Computed values

Formula, Symmetry, Case, Functional, Remark, Result
zinc-blende InSb, F-43m, "vanadium (V, which isn't a vacancy) on In's site", DD-RSH-CAM, -, d_NN(V–Sb) at q = 0 2.75 Å; displacement of V from the lattice site in charge state 0 0.17 Å; d_NN(V–Sb) at q = -1 2.75 Å; displacement of V from the lattice site in charge state -1 0.09 Å
4H-SiC, P63mc, "C on Si's site next to C on Si's site, 4H polytype, charge +1, spin 1/2, on the quasi-cubic site of Si and the quasi-cubic site of Si, about C1 symmetry, nucleus: Si with 4 C at 1.88 to 1.92 Å, 4.29 Å from the atom with the most spin", HSE06, -, spin-up minus spin-down electron count in the atom's Voronoi cell 0.014 electrons; atomic s spin population ρ_s (PAW sphere) 0.002 electrons; site-projected net spin of p character (PAW sphere) 0.007 electrons; d-projected spin magnetization within the atom's PAW sphere 0.001 electrons
the reaction Si2H6* → 2 SiH3* on Si-terminated tetragonal MoSi2(112) precovered with 16.9 F per nm², -, 1.24 nm² cell, RPBE//rev-vdW-DF2, "the layer has a lower arrangement that the search missed; the surface itself rearranges; the layer rearranges into a higher form than its reference, and a lower one may exist; may include a further rebuilding of the surface; only an estimate, as no saddle converged", apparent activation energy relative to the gas-phase reactant 4.29 eV
bare (100) face of TiN, -, "F atom (bonded to C, and to Ti of the surface; one of 2 alike) of intact adsorbed CH2F2, coverage 0.86 per nm²", r2SCAN on r2SCAN+rVV10 geometries, the hole is probably overscreened in this small cell, "F Bader charge (core-hole state, incl. hole charge) -0.05 e; change in adsorbate Bader electron population from the ground state to the core-hole state (overestimates electron transfer) 0.61"
"hmds⁻ formation by dissociative electron attachment to gas-phase GeF(hmds), with neutral GeF as co-fragment", -, hmds: bis(trimethylsilyl)amido, B2GP-PLYP-D3(BJ)//ωB97X-D3(BJ), not checked against measurements, reaction threshold energy from thermochemistry at 0 K 1.59 eV
Al4Sb3As, "P-43m, No. 215", "La on the Al site (LaAl), an ordered alloy, with the pure elements as reservoirs", rev-vdW-DF2 with HSE06 band edges, not converged with the cell's size; not checked against measurements, ΔH_f (E_F = E_VBM + E_g/2) 0.17 eV; favored charge state for the Fermi level at the gap center 0.00 e
a shorted capacitor of tetragonal (P4mm) BaTiO3 (001) between Pt(001) electrodes, -, "17 cation planes thick, ending in TiO2, fcc Pt strained to fit the film, abrupt single-domain model, with Nb in place of all the outermost cations at its top interface, polarized toward the top interface", r2SCAN+rVV10, not checked against measurements, "out-of-plane polarisation P_⊥ (film-centre structure, zero field) 36.5 μC/cm2; electric displacement field (D) at the film midplane 37.0 μC/cm2; relative change in out-of-plane lattice spacing from bulk to film center at the same in-plane lattice 0.2 %; mean out-of-plane polar cation–anion displacement δ_z in the bulk crystal 0.14 Å"
the gas-phase protolysis WO2(OH)Cl + H2O → WO2(OH)2 + HCl, -, -, r2SCAN-D4//ωB97X-D3(BJ), the same calculation in ωB97M-V missed its lab check on activation energies, 298 K activation enthalpy for the singlet channel measured from the separated-reactant asymptote 24.3 kJ/mol
"dissociation of adsorbed CH3N(CH2)CH2CH(CH3)O into adsorbed CH3NCH2CH(CH3)O and CH2 on the (101) surface of θ-CuAl2, Al/Cu-terminated", -, -, harmonic transition-state theory on optB88-vdW//rev-vdW-DF2, the same calculation in rev-vdW-DF2 missed its lab check on barriers, "log10 of the reverse rate coefficient in s⁻¹ per surface site at 300 °C, for unit coverages of the reacting species 0.1"
2H-MoTe2 (space group P63/mmc) with Tc replacing 4.17% of the Mo atoms (5.4×10²⁰ cm⁻³), -, "bulk layered crystal, periodic array of neutral dopants, at the undoped r2SCAN+rVV10 lattice, site symmetry mm2, no spin-orbit coupling", r2SCAN on r2SCAN+rVV10 geometries, "not checked against measurements; another form is close in energy, and other methods may prefer it; one dopant per cell can't show mixed charge states", number of free charge carriers in the host bands per impurity atom 0.00
"hydroxylated α-Al2O3(0001), with 15.3 bridging OH per nm²", -, "reaction O-H* + O-Mg(OH)* → (O)2Mg* + H2O (condensation; following O-H* + MgCp2 → O-Mg(C5H5)* + CpH and then O-Mg(C5H5)* + H2O → O-Mg(OH)* + CpH; the grafted Mg is bonded to one O and two OH of the surface), 1.37 nm² cell", RPBE//r2SCAN+rVV10, not checked against measurements, "energy of reaction including desorption of the gaseous product 1.06 eV; reaction energy to the adsorbed products, before desorption 0.33 eV; desorption energy E_des of the gaseous product 0.72 eV"
"Si(100)-(2×1), with one F on each dimer atom", -, "one impact of a neutral 75 eV Ar atom, incident along the normal, on a line that passes 1.31 Å from Si 2.5 Å below the top and 0.63 Å from Si 3.9 Å below the top, slab at 0 K, depths below the host's highest atom, negative above it", r2SCAN molecular dynamics, "one trajectory, not a mean", total kinetic energy of the slab atoms after 550.6 fs 2.74 eV
Al(acac)(CH3)(ads) on Rh(100), -, acac: acetylacetonate, r2SCAN+rVV10//rev-vdW-DF2, the same calculation in rev-vdW-DF2 missed its lab check, "E_f (vs. Al(s), CH4(g), H2O(g), H2(g)) 1.53 eV"
cubic yttrium(III) oxide, "Ia-3, No. 206", "Sc on the Y site (ScY), charge +1, spin 1/2, on the Y site with 6 O at a mean 2.28 Å, about C1 symmetry, nucleus: Y with 6 O at 2.16 to 2.64 Å, 2.64 Å from the atom with the most spin", PBEsol on HSE06 geometries, the isotropic part lacks core polarization, ⁸⁹Y isotropic hyperfine coupling constant 5.68 MHz; ⁸⁹Y dipolar hyperfine coupling constant T (A∥ = A_iso + 2T) -0.94 MHz
rhodium monosilicide, "Pnma, No. 62", "Pd_i diffusion, axes b < a < c", PBEsol on r2SCAN geometries, not checked against measurements, migration energy along [010] 0.59 eV; E_m (3D) 1.82 eV; highest saddle-point energy along the Pd diffusion path relative to bulk Pd 3.46 eV; true interstitial energy above the ground-state configuration on a host lattice site 0.16 eV; interstitial migration energy E_m along a path that never takes a substitutional site 1.62 eV
α-quartz SiO2(0001) at a coverage of 9.7 F nm⁻², -, "etch step (*O)2SiF2 + HF(g) + NH3(g) → (*O)SiF3 + *OH + NH3(g) (HF breaking the Si-O back bond, with NH3 as the proton's relay), 1.44 nm² cell", rev-vdW-DF2//r2SCAN+rVV10, not checked against measurements, E(separated products) − E(separated reactants) 0.00 eV; net energy change from separated reactants to separated products at the best site located -0.32 eV; energy of reaction from infinitely separated reactants to surface-bound products prior to desorption -0.70 eV